Computed values

The band of the N-N stretch of NH bonded to Hf and N (mixed with the symmetric N-C stretch of CH3 bonded to N; rock of CH3 bonded to N; one mode per cell) at the reacting site after the step O-HfCl3* + Me2NNH2 → O-HfCl2(NHNMe2)* + HCl (earlier: HfCl4 binds at O-H and loses Cl as HCl) on hydroxylated α-cristobalite SiO₂(101) (single silanols, 4.9 OH/nm²) (supercell cross-section 1.6 nm²) was studied in rev-vdW-DF2 (remark: not checked against measurements; the product may have lower forms), where its out-of-plane IR intensity per cell equals 28 km/mol.